O-deficient site (V_O) with added H close to the a-SiO2/a-InGaZnO4 interface, depth in a-InGaZnO4 = 3.3 Å, relative to interface 1; HISS (remark: one site in one model; includes a wider rearrangement of the stack; not checked against measurements); binding energy (positive if bound) relative to a free H atom (charge +1 before and after) 3.09 eV; binding energy (positive if bound) relative to a free H atom (Fermi level at the CBM of amorphous InGaZnO4) 2.70 eV
carbon substituting for silicon with added hydrogen close to the interface of SiO2 with the (0001) and (000-1) faces of 4H-SiC, 5.8 Å inside 4H-SiC from interface 1, SiO2/4H-SiC on the (0001) Si face; HSE06 (remark: one site in one model; the passivant doesn't stay bonded at the defect; not checked against measurements); binding energy (positive if bound) relative to a free H atom (charge +1 before and after) 3.58 eV; binding energy (positive if bound) relative to a free H atom (charge 0 before and after) 1.89 eV; binding energy (positive if bound) relative to a free H atom (Fermi level at the VBM of 4H-SiC) 3.39 eV; binding energy (positive if bound) relative to a free H atom (Fermi level at mid-gap of 4H-SiC) 1.89 eV